HSE gives Sn on the Pt site in pyrite PtN2 (1 in every 8 substituted) (remark: doubtful: it includes the strain energy of another functional's geometry) a substitution energy of 0.65 eV. r²SCAN predicts that Mn substituting for Co in TaRuCoPt (space group Pmmm) (1 in 8) (remark: doubtful) has a substitution energy of -1.37 eV. LAK gives Li on the Mo site in 2H-MoTe2 (space group P6_3/mmc) (1 in every 8 substituted) (remark: doubtful: it includes the strain energy of another functional's geometry) a substitution energy of 1.62 eV. HSE gives Sb on the Mg site (11-fold site) in Mg9Si5 (space group P6_3/m) (1 in every 18 substituted) a substitution energy of 1.54 eV. GGA-PBEsol gives H on the O site (3-fold site) in AlLaGeO5 (space group C2/c) (1 in every 20 substituted) a substitution energy of 5.80 eV. GGA-PBEsol predicts that Pb on the In site in Al4GaInSb6 (space group Pm) (1 in every 4 substituted) (remark: doubtful) has a substitution energy of 1.01 eV. GGA-PBEsol predicts that Zn on the Pd site (site 1 of 3) in AlPd3 (space group P4/mbm) (1 in every 24 substituted) has a substitution energy of -0.54 eV. GGA-PBEsol predicts that O on the N site (site 1 of 3) in Hf4ScN5 (space group C2/m) (1 in every 15 substituted) has a substitution energy of -0.88 eV. GGA-PBEsol gives Sb on the Se site (site 5 of 6) in ZnRb2P2Se6 (space group P-1) (1 in every 24 substituted) a substitution energy of 1.69 eV. GGA-PBEsol predicts that Nb substituting for Hf in HfSb (space group P213) (1 in 16) has a substitution energy of 0.68 eV. r2SCAN+rVV10 predicts that In on the Cd site (site 4 of 7) in Cd7SSe2Te4 (space group Cm) (1 in every 14 substituted) has a substitution energy of 0.85 eV. GGA-PBEsol predicts that Li substituting for Cu (site 2 of 3) in CoNi3Cu4 (space group P4mm) (1 in 16) has a substitution energy of -0.07 eV. HSE gives Zn substituting for Al in CaAuAl2 (space group Cmcm) (1 in 16) a substitution energy of 0.30 eV. HSE gives Cu substituting for Ni (6-fold site) in Ni2AgAl3 (space group P3m1) (1 in 8) a substitution energy of 0.81 eV. r2SCAN+rVV10 gives Pb substituting for Cu (site 1 of 2) in Cu3SbS4 (space group Pmn21) (1 in 12) (remark: doubtful: it includes the strain energy of another functional's geometry) a substitution energy of 0.48 eV. r²SCAN predicts that Bi substituting for Hf in HfSnS4 (space group Imma) (1 in 4) has a substitution energy of 5.06 eV. MS1 gives S substituting for N (3-fold site) in Hf3N2O3 (space group Cmc21) (1 in 8) (remark: doubtful: it includes the strain energy of another functional's geometry) a substitution energy of 2.10 eV. HSE gives Br on the S site in ordered Cd0.5Hg0.5S0.25Se0.75 (space group Pm) (1 in every 4 substituted) a substitution energy of 0.43 eV. GGA-PBEsol gives Zn on the Co site in NiCo3As3S5 (space group R3) (1 in every 6 substituted) a substitution energy of 1.12 eV. TM gives S substituting for N (site 1 of 3) in In2NP (space group P3m1) (1 in 9) (remark: doubtful: it includes the strain energy of another functional's geometry) a substitution energy of -1.90 eV. DFT-LDA gives Ga on the Al site in Al2CaB2O7 (space group R32) (1 in every 8 substituted) (remark: doubtful: it includes the strain energy of another functional's geometry) a substitution energy of 3.18 eV. PET-OMat-S (machine-learned potential) predicts that Sn on the In site in InCu4Au (space group F-43m) (1 in every 4 substituted) has a substitution energy of 0.07 eV. PET-OMat-S (machine-learned potential) predicts that Mo substituting for Ti (site 1 of 6) in Ti2CN (space group P3m1) (1 in 24) has a substitution energy of 2.27 eV. DFT-LDA predicts that Si on the Bi site in BiCoLa3 (space group R-3m) (1 in every 7 substituted) (remark: doubtful: it includes the strain energy of another functional's geometry) has a substitution energy of 1.61 eV.